Computed values

With r2SCAN+rVV10, we obtain for a shorted capacitor of polar (Pca21) Hf0.5Zr0.5O2 (001) between Mo(110) electrodes (8 cation planes thick, ordered alloy, bcc Mo strained to fit the film, abrupt single-domain model, polarization counted from cubic fluorite, with 1 O added for each outermost cation at its top interface, polarized away from the top interface, at the interface that the polarization points toward) (remark: not checked against measurements; the film reconstructed here) a surface density of contacts between the film's O and the electrode's Mo of 11.4 per nm², a minimum distance between O in the film and Mo in the electrode of 2.10 Å, an average O–Mo contact length (O in the film, Mo in the electrode) of 2.17 Å, a surface density of contacts between the film's Hf and the electrode's Mo of 13.9 per nm², a minimum distance between Hf in the film and Mo in the electrode of 2.79 Å and an average Hf–Mo contact length (Hf in the film, Mo in the electrode) of 3.28 Å.

With transition-state theory on optB88-vdW//r2SCAN+rVV10, we obtain for the reaction Ru(tmm)(CO)3 → Ru(tmm)(CO)2* + CO* (Ru(tmm)(CO)3 = tricarbonyl(trimethylenemethane)ruthenium) at a full inhibitor layer of acetic acid (bound by AcOH → C2H3O2* + ½ H2; 5.6 per nm²) on clean TiN(100) surface (surface cell area 1.78 nm², p = 10 Pa) (remark: not checked against measurements; from a constrained structure, not a true saddle; its electronic state is in doubt; the final products' energy is unknown; with estimated vibrations) a log10 of the net rate per site in s⁻¹ at 150 °C, ignoring competing reactions of -35.8, a log10 of the net rate per site in s⁻¹ at 250 °C, ignoring competing reactions of -29.5 and a log10 of the net rate per site in s⁻¹ at 350 °C, ignoring competing reactions of -25.1.

Calculations on the reaction Ni(tmeda)Cl2* + Al(CH3)2Cl* → Ni(tmeda)Cl* + Al(CH3)2Cl2* on Al/Ni-terminated NiAl(110) (tmeda: tetramethylethylenediamine) with r2SCAN+rVV10//rev-vdW-DF2 (remark: this method puts whole depositions too far uphill) yield a surface reaction energy ΔE, each adsorbate in its own cell of -0.49 eV.

Calculations on the (Ge_Si + V_Si) complex in silicon (Si) (net spin moment: 0 μB for charge +2, 1 μB for charge +1) with HISS yield a mass-weighted displacement ΔQ between charge states +2 and +1 of 1.53 amu^½ Å and a maximum atomic displacement between charge states +2 and +1 of 0.12 Å.

With RPBE//r2SCAN+rVV10, we obtain for the etch step (*N)2(*NH)SiF + HF(g) → (*N)2SiF2···*NH2 (HF adding across the Si-N back bond (to *NH); biaxially strained by +4%) on (0001) surface of β-Si3N4 terminated by NH2 (6.0 nm⁻²) and NH (6.0 nm⁻²) (1.62 nm² slab model) (remark: r2SCAN+rVV10 missed its lab check on barriers; a higher saddle may lie on the way) an activation barrier relative to the adsorbed reactants of 1.49 eV, a transition-state energy relative to the separated reactants of 1.01 eV and a backward barrier of 0.39 eV.

With HSE06, we obtain for Cl_O in amorphous In-Ga-Zn-O (In:Ga:Zn = 4:1:1) (O site, host d(O–In) = 2.12, 2.15, 2.17, 2.20 Å, E_F = E_CBM, μ = ½E(Cl2) and ½E(O2)) (remark: a learned potential made the glass; not checked against measurements; one site in one model) a charged-state formation energy (q = +1) of 2.00 eV.

Calculations on an O vacancy with added 2 F near the interface of SiO2 on the polar faces of 4H-SiC (0.9 Å into the amorphous SiO2 from interface 1, the Si face, (0001), of 4H-SiC against SiO2) with HSE06 (remark: one site in one model) yield a net spin moment, q = 0 of 0.00 μ_B.

With ωB97M(2) with measured sublimation enthalpies and rev-vdW-DF2's formation energy of the solid, we obtain for the gas-to-solid reaction forming one WSi2(s) from W(CO)6(g) and 2 SiH3CH3(g), with 6 CO(g), 2 H2(g) and 2 CH4(g) as by-products (remark: the same calculation in ωB97M-V missed its lab check) a change in enthalpy on reaction, ΔH, at 298 K of 1.70 eV.